Formula & Space group & Case & Method & Remark & Result \\
\hline
SrLiBiTe3 & P21/m & - & SOGGA & - & hole effective mass mh* harmonically averaged over directions 0.552 m₀ \\
NaRhS2 & P-3m1 & - & DFT-LDA & - & hole effective mass mh* harmonically averaged over directions 1.288 m₀ \\
Pb2SnSeTe2 & P3m1 & - & HSE06 hybrid DFT & doubtful & hole effective mass mh* harmonically averaged over directions 0.099 m₀ \\
La4H8Br3Cl & Pm & - & BEEF-vdW & - & hole effective mass mh* harmonically averaged over directions 0.702 m₀; E_mix (ref. LaH2Br and LaH2Cl, both R-3m) 0.585 meV atom⁻¹ \\
Ba2CN2I2 & C2/m & - & r2SCAN meta-GGA & - & hole effective mass mh* harmonically averaged over directions 1.312 m₀ \\
BeCd2SeTe2 & I-4m2 & - & rev-vdW-DF2 & - & hole effective mass mh* harmonically averaged over directions 0.206 m₀ \\
CaMgP2Se6 & R3 & sheet, 2 layers & rVV10 & - & hole effective mass mh* harmonically averaged over directions 0.841 m₀ \\
In2Sb4O8BrCl & I4/mmm & - & rMS-RPBEl & - & hole effective mass mh* harmonically averaged over directions 0.730 m₀; median of the optical transition energies 5.842 eV \\
Nb4Ir4Ga2BiSb & I-4 & - & r2SCAN+rVV10 & - & hole effective mass mh* harmonically averaged over directions 0.454 m₀; E_mix (ref. Nb2Ir2GaBi and Nb2Ir2GaSb, both I-42d) 1.525 meV atom⁻¹ \\
AlGaNb2O8 & Cm & - & mBJ & doubtful & hole effective mass mh* harmonically averaged over directions 3.323 m₀ \\
Zn3P2O8 & P-1 & - & SCAN+rVV10 & - & hole effective mass mh* harmonically averaged over directions 1.710 m₀ \\
Zr2SSe3 & Pmn21 & - & rev-vdW-DF2 & - & hole effective mass mh* harmonically averaged over directions 0.266 m₀ \\
lithium aluminum selenide (LiAlSe2) & I-42d & - & revTPSS & - & hole effective mass mh* harmonically averaged over directions 0.579 m₀ \\
Ga4Al2As3P3 & C2 & - & DFT (PBEsol) & - & hole effective mass mh* harmonically averaged over directions 0.196 m₀; VRH shear modulus G 45.93 GPa; isotropic Young's modulus in the Voigt–Reuss–Hill (VRH) scheme 115.1 GPa; highest Γ-point phonon frequency of the simulation cell 425.6 1/cm; E_mix (ref. Ga2AlP3 and Ga2AlAs3, both I-4m2) 4.310 meV atom⁻¹; Hill-averaged Poisson ratio 0.253 \\
MgCd2Hg2Se5 & I-4m2 & - & rSCAN & - & hole effective mass mh* harmonically averaged over directions 0.185 m₀ \\
HgN2 & C2/m & - & DFT-LDA & - & hole effective mass mh* harmonically averaged over directions 0.473 m₀ \\